Simulation summary

crystal	symmetry	case	theory	remark	result	lab value
Sc4Co4Ge7	I4/mmm	-	DFT (PBE)	-	lattice constant a 13.26 Å; lattice constant c 5.238 Å	-
TiGeSi2N4O2	P1	+2% uniaxial strain parallel to [010]	DFT-LDA	doubtful	mean electron mass 1.37 m_e	-
CoNi2Cu	P2/m	-	DFT-LDA	-	volume 10.2 Å³/atom	-
Y2O3	P21/m	+1.5% biaxial strain in (010), no Poisson relaxation	DFT-LDA	-	calculated band gap 2.67 eV	unstrained Y2O3 (cubic, Ia-3): band gap 5.6 eV
ScY3O6	R3	-	PBEsol0	-	calculated smallest direct gap 6.930 eV	-
NbW3	Cmmm	biaxial ε∥ = +3%, (001) plane	PW91	-	volume 17.1 Å³/atom	-
Y6ScInN8	R-3m	biaxial ε∥ = -1%, (10-10) plane	PET-OMat-S (machine-learned potential)	-	energy relative to the unstrained cell 3.097 meV/atom; mean in-plane stress, positive in tension -3.559 GPa	-
Bi5Sb3Te12	Pm	-	GFN1-xTB (tight binding)	doubtful: it relaxed to a cell whose proportions differ from the given one's by over 8%	bulk modulus 59 GPa	-
HfSi5N8	I-4	-	DFT (PBEsol)	-	density 4.871 g/cm³; mean distance to the nearest neighbour 1.758 Å; lattice constant a 6.679 Å; lattice constant c 6.587 Å; mean distance from the Hf site to its 4 nearest neighbours 1.988 Å	-
Ti3ZrSi8	Cm	-	PET-MAD-S 1.6 (machine-learned potential)	-	energy of formation -0.55 eV/atom	-
Al2B2N2AsP	P-6m2	-	PBE+D3(BJ)	without LO-TO splitting	top optical phonon 1011 cm-1	-
CdSiO3	R32	in the ZnSiO3 lattice	DFT (PBEsol)	-	mean electron mass 0.35 m_e	-